DFT results

Sc2NbVAl4Sb4 (No. 21)
functional: LAK
remark: doubtful: it includes the strain energy of another functional's geometry
mixing enthalpy with respect to F222 ScVAl2Sb2 and F222 ScNbAl2Sb2: -0.711 meV per atom